DFT results

compound & symmetry & system & method & remark & surface formation energy [J m⁻²] \\
\hline
Ta$_{4}$ScC$_{4}$ & P-3m1, No. 164 & (10-12) facet & DFT (r2SCAN) & - & 2.53 \\
BaGdO2 & R-3m & (10-11) surface & DFT (r2SCAN) & - & 0.64 \\
MnNb & Pm-3m, No. 221 & (110) facet, no spin & DFT (r2SCAN) & - & 2.95 \\
Sc$_{17}$B$_{36}$Te & R-3m, No. 166 & (10-11) facet & DFT (r2SCAN) & - & 2.35 \\
Fe4Zn5 & I4/mmm & (110) surface & DFT (r2SCAN) & - & 1.49 \\
Al$_{12}$CdMg$_{16}$ & I-43m, No. 217 & (211) facet & DFT (r2SCAN) & - & 0.82 \\
SrAs$_{2}$S$_{4}$ & P1, No. 1 & (10-1) facet & DFT (r2SCAN) & perhaps lowered by a distortion & 0.22 \\
Zn$_{8}$TcSi$_{7}$Sb$_{16}$ & I-4, No. 82 & (110) facet & DFT (PBEsol) & - & 0.65 \\
Ca$_{7}$Sb$_{3}$O$_{2}$ & I4/mmm, No. 139 & (110) facet & DFT (r2SCAN) & - & 0.60 \\
La$_{5}$Ge$_{6}$ & Cmmm, No. 65 & (010) facet & DFT (r2SCAN) & - & 0.70 \\
W$_{3}$Ta$_{5}$ & P4/mmm, No. 123 & (103) facet & DFT (r2SCAN) & - & 3.07 \\
CsPrSe2 & R-3m & (10-14) surface & r2SCAN+rVV10 & - & 0.42 \\
Mg2TeO5 & Cmcm & (001) surface & DFT (r2SCAN) & - & 0.86 \\
W$_{8}$ScCu$_{4}$Bi$_{3}$O$_{32}$ & P-1, No. 2 & (1-10) facet & DFT (r2SCAN) & - & 0.61 \\
Sn$_{3}$CuCa & Cmmm, No. 65 & (110) facet & DFT (r2SCAN) & - & 0.62 \\
RhTe$_{7}$Se$_{32}$ & P1, No. 1 & (-111) facet & r2SCAN+rVV10 & perhaps lowered by a distortion & 0.23 \\
Al$_{2}$InP$_{3}$ & Imm2, No. 44 & (100) facet & DFT (r2SCAN) & - & 0.91 \\
Rh$_{3}$Ca$_{2}$Si$_{5}$ & Ibam, No. 72 & (101) facet & DFT (r2SCAN) & - & 1.23 \\
ZrTl$_{2}$S$_{3}$ & P2$_{1}$/m, No. 11 & (001) facet & r2SCAN+rVV10 & - & 0.26 \\
Ti5Sn2N3 & R-3m & (01-18) surface & DFT (r2SCAN) & - & 1.26 \\
defect chalcopyrite Al$_{2}$CdTe$_{4}$ & - & (100) facet & DFT (r2SCAN) & - & 0.42 \\
Tl$_{6}$Te$_{3}$S & C2/m, No. 12 & (100) facet & DFT (r2SCAN) & - & 0.15 \\
V12Ga3Ge & Pmmm & (112) surface & DFT (r2SCAN) & - & 2.32 \\
PdSrAs & P6$_{3}$/mmc, No. 194 & (10-13) facet & DFT (r2SCAN) & - & 0.92 \\